Calculated properties

| crystal | space group | case | functional | remark | E_surf [J/m²] |
|---|---|---|---|---|---|
| BaPd2Ge | P63/mmc | (11-20) surface, 4.4 Å film | BLYP | doubtful: it includes the strain energy of another functional's geometry | 0.44 |
| RbUAuSe3 | Cmcm | (110) surface, 7.9 Å film | r²SCAN | doubtful: it includes the strain energy of another functional's geometry | 0.46 |